{"formula": "Nb2MoPd", "sg": "P4/mmm", "xc": "r2SCAN", "remark": "without LO-TO splitting", "highest-frequency Γ mode without LO–TO splitting [1/cm]": 245}